Computed values

Au2Mg2Zn (Immm) by r²SCAN → Au-5d N(EF) per eV per Au atom 0.065, Zn-3d N(EF) per eV per Zn atom 0.005
BaCa14Y (Amm2) by r²SCAN → average volume per atom 43.5 Å³/atom
Lu2S4Sr (Pnma) by r2SCAN shifted to the HSE06 gap → long-wavelength limit of the optical refractive index n∞ 2.35, high-frequency dielectric constant ε∞ 5.52, RI at 589 nm 2.46, long-wavelength refractive-index anisotropy 0.051, Δn at 589 nm 0.065, direct optical absorption onset E_onset at 1 μm⁻¹ 3.59 eV
CeCu2Si2Sr (P-3m1) by r²SCAN → formation energy from the elements -0.54 eV atom⁻¹